Q: What does DFT-LDA give for La2Ni4GeSb3 (space group No. 115)?
A: The mean density of states in a window of roughly ±0.4 eV centred on EF is 0.544 states/eV per atom.

Task: estimate the DFT (r2SCAN) result for SrLa2AlO (space group No. 123).
Answer: mean density of states in a window of roughly ±0.4 eV centred on EF 0.480 states/eV per atom

Q: What does DFT (r2SCAN) give for Zr substituting for Y (14-fold site) in Y6NiIn2 (space group P-62m) (1 in 18)?
A: The mean density of states in a window of roughly ±0.4 eV centred on EF is 1.187 states/eV per atom.

Q: What does DFT-LDA give for Ag3Al5 (space group No. 156)?
A: The mean density of states in a window of roughly ±0.4 eV centred on EF is 0.362 states/eV per atom.

Q: What does BEEF-vdW give for ordered MoTa0.5Nb1.5AlC3 (space group No. 6)?
A: The mean density of states in a window of roughly ±0.4 eV centred on EF is 0.372 states/eV per atom.

Task: estimate the DFT (PBEsol) result for a neutral vacant chromium site in Ti2CrCN2 (space group No. 107) (30-atom cell) (remark: not the ground state).
Answer: mean density of states in a window of roughly ±0.4 eV centred on EF 0.356 states/eV per atom, spin polarization near EF 22.65 %, net μ_spin per cell 8.398 μB and maximum local spin moment 1.807 μB

Q: What does DFT-LDA give for In6Se3S2 (space group C2/m)?
A: The mean density of states in a window of roughly ±0.4 eV centred on EF is 0.232 states/eV per atom.

Q: What does DFT (r2SCAN) give for rhodium replacing iridium (13-fold site) in Ir3Si (space group No. 140) (4.17% Rh)?
A: The mean density of states in a window of roughly ±0.4 eV centred on EF is 0.550 states/eV per atom.

Task: estimate the r2SCAN+SOC result for Ru2Al3 (space group No. 139).
Answer: mean density of states in a window of roughly ±0.4 eV centred on EF 0.293 states/eV per atom

Task: estimate the DFT (r2SCAN) result for Ir3Ni (space group No. 69).
Answer: mean density of states in a window of roughly ±0.4 eV centred on EF 1.170 states/eV per atom

Task: estimate the DFT (r2SCAN) result for Ra2CuPoO6 (space group No. 225).
Answer: mean density of states in a window of roughly ±0.4 eV centred on EF 0.287 states/eV per atom

Q: What does hybrid DFT (HSE06) give for a neutral Al-on-Ta antisite in Ta2CoAl3 (space group R-3m) (24-atom cell)?
A: The mean density of states in a window of roughly ±0.4 eV centred on EF is 0.440 states/eV per atom.